First-principles data

added Mo atom in a-GeSe2, net charge 0, mean of the cells by HSE06 on r2SCAN geometries (remark: not checked against measurements; a learned potential made the glass; an electronic state is unsure; the guest binds to a flaw of the glass in some cells; a lower path may be missing) => effective migration barrier over 10 Å, measured from the lowest site 2.73 eV
added Li atom in a-HfSiO4, net charge +1, mean of the cells by PBEsol on r2SCAN geometries (remark: not checked against measurements; a learned potential made the glass) => effective migration barrier over 10 Å, measured from the lowest site 0.91 eV
amorphous SiOₓ (x = 1.5) containing one interstitial Ir atom, net charge 0, mean of the cells by r2SCAN+rVV10 on r2SCAN geometries (remark: not checked against measurements; the glass is a bond-switching model; may be too low, as a lower state was found) => effective migration barrier over 10 Å, measured from the lowest site 3.50 eV
added K atom in a-HfAl2O5, net charge +1, mean of the cells by HSE06 on r2SCAN geometries (remark: not checked against measurements; a learned potential made the glass; the glass settles at the lowest site, which raises the barrier; a lower path may be missing) => effective migration barrier over 10 Å, measured from the lowest site 3.55 eV
an extra Y atom in amorphous SiBCN with 8% H, charge +1, mean over cells by HSE06 on r2SCAN geometries (remark: not checked against measurements; the glass is a bond-switching model; the guest binds to a flaw of the glass in some cells; may be too low, as a lower state was found; a lower path may be missing) => effective migration barrier over 10 Å, measured from the lowest site 4.15 eV
added Ru atom in a-Sc2O3, net charge 0, mean of the cells by DFT-r2SCAN (remark: not checked against measurements; a learned potential made the glass) => effective migration barrier over 10 Å, measured from the lowest site 2.30 eV
added Rh atom in a-SrTiO3, net charge +1, mean of the cells by HSE06 on r2SCAN geometries (remark: not checked against measurements; a learned potential made the glass) => effective migration barrier over 10 Å, measured from the lowest site 2.56 eV
added Ta atom in a-Al2O3, net charge 0, mean of the cells by HSE06 on r2SCAN geometries (remark: not checked against measurements; a learned potential made the glass; an electronic state is unsure; a lower path may be missing) => effective migration barrier over 10 Å, measured from the lowest site 4.71 eV
added Ni atom in a-ZrSiO4, net charge +2, mean of the cells by r2SCAN+rVV10 on r2SCAN geometries (remark: not checked against measurements; a learned potential made the glass) => effective migration barrier over 10 Å, measured from the lowest site 1.96 eV
added Ag atom in a-Al2O3, net charge +1, mean of the cells by HSE06 on r2SCAN geometries (remark: not checked against measurements; a learned potential made the glass; a lower path may be missing; the glass settles at the lowest site, which raises the barrier) => effective migration barrier over 10 Å, measured from the lowest site 2.47 eV
an extra Sn atom in amorphous TiO2, charge +4, mean over cells by PBEsol on r2SCAN geometries (remark: not checked against measurements; a learned potential made the glass; a lower path may be missing) => effective migration barrier over 10 Å, measured from the lowest site 2.75 eV
one extra Rh atom in carbon-doped silicon oxide (SiCOH) with a 1:3 methyl-to-Si ratio, net charge +1, mean of the cells by DFT-r2SCAN (remark: not checked against measurements; the glass is a bond-switching model) => effective migration barrier over 10 Å, measured from the lowest site 0.77 eV
added K atom in a-Sc2O3, net charge +1, mean of the cells by DD-PBE0 on r2SCAN geometries (remark: not checked against measurements; a learned potential made the glass; a lower path may be missing) => effective migration barrier over 10 Å, measured from the lowest site 3.54 eV
single Mn atom inserted into an organosilicate glass network (SiCOH) with a 2:3 ratio of methyl groups to Si atoms, net charge 0, mean of the cells by PBEsol on r2SCAN geometries (remark: not checked against measurements; the glass is a bond-switching model) => effective migration barrier over 10 Å, measured from the lowest site 1.87 eV
added Ga atom in a-LaAlO3, net charge +3, mean of the cells by DD-PBE0 on r2SCAN geometries (remark: not checked against measurements; a learned potential made the glass; a lower path may be missing; the glass settles at the lowest site, which raises the barrier) => effective migration barrier over 10 Å, measured from the lowest site 3.52 eV
an extra Y atom in amorphous SiO2 with one OH group to six Si, charge +1, mean over cells by PBEsol on r2SCAN geometries (remark: not checked against measurements; the glass is a bond-switching model; a lower path may be missing; a saddle is unconfirmed) => effective migration barrier over 10 Å, measured from the lowest site 3.70 eV